Simulation summary

Sc₂ZnAl₃ (Pmm2), neutral V_{Sc} center (next to 10 Al, 2 Sc and 2 Zn), 36-atom supercell, elemental reference states / DFT-PBEsol / defect formation energy 2.99 eV
Sn₆GeO₈ (P6₃mc), neutral Geᵢ center, 30-atom supercell, elemental reference states / DFT-PBEsol / defect formation energy 2.34 eV
VTaNbC3 (P3m1), neutral Ta vacancy (site 2 of 2), 48-atom cell, from the pure elements / DFT-r2SCAN / defect formation energy 3.90 eV
KCuS (P6₃/mmc), neutral Cuᵢ center, 24-atom supercell, elemental reference states / r2SCAN+D3(BJ) / defect formation energy 3.10 eV
FePt₆Ni₅ (Cmmm), neutral V_{Pt} center (next to 2 Fe, 6 Ni and 4 Pt), 36-atom supercell, elemental reference states / DFT-PBEsol / defect formation energy 1.90 eV
Ca₂Pd₄Ga₃Sb (P-4m2), neutral V_{Pd} center (site 2 of 3), 30-atom supercell, elemental reference states / DFT-PBEsol / defect formation energy 1.31 eV
Ta₄W₃Mo₄ (C2/m), neutral V_{W} center (next to 3 Mo, 3 Ta and 2 W), 44-atom supercell, elemental reference states / DFT-HSE06 (remark: doubtful: it includes the strain energy of another functional's geometry) / defect formation energy 4.61 eV
CrPd₄Au₄ (I4/mmm), neutral Cr_{Pd} center, 27-atom supercell, elemental reference states / DFT-PBEsol (remark: not the ground state) / defect formation energy 0.63 eV
Hf3Ti2Se9Te (P3m1), neutral Se vacancy (site 1 of 9), 45-atom cell, from the pure elements / rVV10 / defect formation energy 3.50 eV
K₂Cr₂O₇ (C2/c), neutral V_{O} center (site 4 of 4), 44-atom supercell, elemental reference states / r2SCAN+rVV10 (remark: doubtful: it includes the strain energy of another functional's geometry) / defect formation energy 3.20 eV
PbTi₂SnO₆ (Amm2), neutral Hᵢ center, 30-atom supercell, elemental reference states / DFT-r2SCAN (remark: doubtful: it includes the strain energy of another functional's geometry) / defect formation energy 1.37 eV
Mg5GaSn (P4/mmm), neutral Mg vacancy (14-fold site), 28-atom cell, from the pure elements / DFT-HSE06 (remark: doubtful: it includes the strain energy of another functional's geometry) / defect formation energy -0.10 eV
CoPd₈ (I4/mmm), neutral V_{Pd} center (next to 1 Co and 11 Pd), 27-atom host supercell, Pd-rich regime / r2SCAN+rVV10 (remark: doubtful: it includes the strain energy of another functional's geometry) / defect formation energy 1.77 eV
LiLuS₂ (R-3m), neutral V_{Li} center, 28-atom supercell, elemental reference states / MACE-MPA-0 (machine-learned potential) / defect formation energy 2.48 eV
Rb₂NbSeCl₅ (I4mm), neutral V_{Nb} center, 36-atom supercell, elemental reference states / vdW-DF-C09 (remark: doubtful: it includes the strain energy of another functional's geometry) / defect formation energy 5.38 eV
Mo₅RuAgAl (Pmm2), neutral Mo_{Ag} center, 32-atom supercell, elemental reference states / DFT-r2SCAN / defect formation energy -1.19 eV